Computed values

formula	symmetry	case	experiment	theory	remark	result
Ca$_3$P$_2$	No. 62	-	-	r2SCAN meta-GGA	-	theoretical band gap 1.5 eV
ordered RhAs$_{0.8}$P$_{0.2}$	No. 14	-	-	r²SCAN+rVV10	-	energy of formation -0.6 eV per atom
Pd$_2$TaSe$_4$	No. 62	-	-	r²SCAN+rVV10	-	volume 21 Å³ per atom
AlFeCu$_2$O$_5$	No. 1	-	-	r²SCAN+U	-	largest atomic moment 3.86 μB; magnetisation 0.00 T; lead of parallel spins over the best other order -112 meV per magnetic atom
Ga$_2$SiO$_3$	No. 1	-	-	r2SCAN meta-GGA	-	energy of formation -2.0 eV per atom
Ca5Fe6O14	Cm	-	-	r2SCAN meta-GGA	-	shear modulus 34 GPa; Young's modulus 89 GPa
TbInZrS5	P-1	-	-	r²SCAN+rVV10	-	energy of formation -1.6 eV per atom
LaYRhAl4Si2	P4/nmm	-	-	r2SCAN meta-GGA	-	largest atomic moment 0.14 μB; magnetisation 0.03 T; size of the spin polarisation at Fermi level 2 %; lead of parallel spins over the best other order 32 meV per magnetic atom
MgCuGe$_3$N$_5$	No. 14	-	-	r²SCAN+rVV10	-	energy of formation -0.4 eV per atom
Ag$_3$SbS$_4$	No. 121	-	-	r²SCAN+rVV10	-	density 5.00 g/cm³; energy above competing phases 37 meV/atom; cohesive energy 3.23 eV/atom
VNbTe$_5$	No. 63	non-spin-polarized	-	r²SCAN+rVV10	-	energy of formation -0.3 eV per atom
Zr$_2$Te$_3$F$_2$	No. 2	-	-	r²SCAN+rVV10	-	density 5.74 g/cm³; energy above competing phases 34 meV/atom; cohesive energy 5.14 eV/atom; states at Fermi level 0.09 per eV per atom
ScAlB$_2$O$_6$	No. 148	-	-	r2SCAN meta-GGA	-	volume 9 Å³ per atom
Sn$_4$RuFe$_3$Zr$_3$Sc	No. 6	-	-	r2SCAN meta-GGA	-	density 7.60 g/cm³; cohesive energy 4.89 eV/atom; states at Fermi level 0.395 per eV per atom
Pt$_2$FeW	No. 139	-	-	r2SCAN meta-GGA	-	energy above competing phases 94 meV/atom
Cr$_4$CH$_3$	No. 166	-	-	r2SCAN meta-GGA	-	shear modulus 114 GPa; Young's modulus 258 GPa
ZrSrO$_3$	No. 62	-	density = 5.48 g/cm³	r2SCAN meta-GGA	-	density 5.42 g/cm³; energy above competing phases -38 meV/atom; cohesive energy 6.79 eV/atom
CaFeAl2	Cmcm	-	-	r2SCAN meta-GGA	-	energy of formation -0.1 eV per atom
ZnVZr	No. 99	-	-	r2SCAN meta-GGA	-	density 6.86 g/cm³; energy above competing phases 33 meV/atom; cohesive energy 4.13 eV/atom; states at Fermi level 0.85 per eV per atom
Cu2SiS3	Cmc21	-	-	the RPA on the bulk modulus (on r²SCAN's orbitals)	-	bulk modulus by the RPA 86 GPa
Ni$_3$CoGe$_2$	No. 164	-	-	r2SCAN meta-GGA	-	gain of a spin spiral over the lowest collinear order 0.0 meV per magnetic atom; twist of the spin spiral 0 ° per nm; angle from collinear of the spiral's nearest spins that turn 0.00 °
MnRuO4	I41md	-	-	r²SCAN+U	the magnetic order is undecided	net moment 0.0 μB per atom
Ti$_7$Si$_3$	No. 69	-	-	r2SCAN meta-GGA	-	energy of formation -0.6 eV per atom
Mo$_2$Au$_2$CoTe$_5$	No. 11	-	-	r²SCAN+rVV10	the magnetic order is undecided	net moment 0.0 μB per atom